GeO2 (P3121), Cr migration by the interstitial mechanism, α-quartz, charge +2, unpaired electrons: 4
functional: HSE06
migration energy (Em) parallel to [0 0 1]: 0.38 eV

FeB4O7 (P21/m), neutral O vacancy, site 4f at 0.19 0.52 0.45, O-rich
functional: r2SCAN+U
E_form: 6.5 eV

YNi5 (#191), (10-10) surface plane, Ni termination above 2 Ni
functional: r2SCAN
work function φ: 4.8 eV

CrAl2 (Pnma), (001) surface, ending in half a plane of Cr over Al
functional: r2SCAN
work function φ: 3.8 eV

MgSc2Se4 spinel, (110) surface plane, a half layer of Se termination above a half layer of Sc, a half layer of Se and MgScSe2, from the bulk band edges
functional: r2SCAN
ionization energy: 6.2 eV

Sr14Al8Ge3 (#148), (10-11) surface plane, Sr2Al (out of Sr3Al2) termination above Al, from the bulk band edges
functional: r2SCAN
ionization energy: 3.0 eV

Te0.938Se0.062O3 (#167), substitutionally disordered alloy
functional: r2SCAN
ΔE_mix: 4.3 meV/atom
interaction parameter Ω: 0.296 eV per shared site
crystallographic density Dx: 6.28 g/cm³
unit-cell volume increase over the Vegard value: 0.0 %

c-In2O3, Mg_In–Mo_In complex
functional: HSE06
pairing energy (Mg_In′ + Mo_In^••• ⇌ (Mg_In–Mo_In)^••, energy released on pairing): 1.22 eV
pairing energy (Mg_In′ + Mo_In^•• ⇌ (Mg_In–Mo_In)^•, energy released on pairing): 0.86 eV

La4Ge3 (I-43d), (110) surface, ending in half a plane of La over LaGe
functional: r2SCAN
outward relaxation of surface La atoms relative to the slab center: -0.24 angstrom

Ca2CrSbO6 (#14), single Cr ↔ Sb site swap, charge: 0
functional: r2SCAN+U
formation energy of a close antisite pair: 1.02 eV

Fe3S (#82), (100) surface plane, Fe termination above S and Fe
functional: r2SCAN
mean tensile surface stress (τ11 + τ22)/2: 1.2 N/m

Sn(PF6)F (#1), F_i
functional: HSE06
(+1/-1) thermodynamic transition level above the valence band edge: 2.75 eV
(+1/-1) thermodynamic transition level below the conduction band edge: 3.49 eV